Task: estimate the ωB97M-V/SMD//B3LYP-D4 result for the transition state in the aqueous cleavage of the Hf-O bond of Hf(OH)3-OZr(OH)3 (a cluster model of doped or mixed HfO2) by water (3 further explicit waters, in pure water, hydrolysis; at this point: Hf-O breaks).
Answer: Wiberg index of the scissile Hf–O bond to the leaving group 0.09